Computed values

HSE06 predicts that Al3GaInAs5 (Imm2, No. 44) has a calculated smallest direct gap of 1.812 eV. HSE06 gives LiAgPb$_{2}$I$_{6}$ (#146) (at 2 GPa) a calculated smallest direct gap of 3.316 eV. MS2 predicts that LiInC (#216) has a volume of 12.9 Å³/atom. HSE06 gives VMoF$_{6}$ (#148) a lowest optical phonon at the zone centre (negative if imaginary) of 101.7 cm⁻¹. HSE06 predicts that RbICl2 (R-3m) has a calculated smallest direct gap of 3.699 eV and a hole mass (harmonic mean over directions) of 1.437 m_e. HSE06 gives Ba$_{2}$BN$_{2}$H (#166) a calculated band gap of 3.75 eV. PBEsol gives BaO$_{2}$ (#225) a density of 5.041 g/cm³, a mean distance to the nearest neighbour of 2.626 Å, a lattice constant a of 6.065 Å and a shortest distance from Ba to another atom of 2.626 Å. Measurements on BaO2 (tetragonal, I4/mmm) find a density of 5.43 g/cm³. PET-MAD-S 1.6 (machine-learned potential) gives Mg$_{2}$ZnAs$_{2}$ (#156) (-1.5% (0001) biaxial strain) a volume of 19.7 Å³/atom. PBEsol gives SrWO$_{4}$ (#13) a volume of 13.8 Å³/atom. PBEsol gives TaVTi$_{4}$Ga$_{2}$ (#139) a volume of 15.4 Å³/atom. PET-MAD-S 1.6 (machine-learned potential) predicts that SrIrCuZn (#160) (-0.5% uniaxial strain parallel to [1$\bar{1}$00]) (remark: without LO-TO splitting) has a highest zone-center phonon frequency of 240 cm-1. PET-MAD-S 1.6 (machine-learned potential) gives Y$_{3}$Sc$_{2}$Al$_{2}$N$_{7}$ (#166) a formation energy of -1.75 eV/atom. PBEsol predicts that LaSc$_{2}$O$_{4}$I (#123) has a hole mass (harmonic mean over directions) of 0.551 m_e. HSE06+D3(BJ) predicts that Al2S3 (C2/m) (-2% biaxial strain in the (001) plane) has a calculated band gap of 3.26 eV. Experimentally, unstrained Al2S3 (wurtzite) has a band gap of 4.1 eV (298 K). PBEsol predicts that Pb2Sn2SeTe3 (R3m) has a bulk modulus of 48 GPa. PBEsol gives ferroelectric LiNbO$_{3}$ a bulk modulus of 116 GPa. Experiment gives it a bulk modulus of 112 GPa.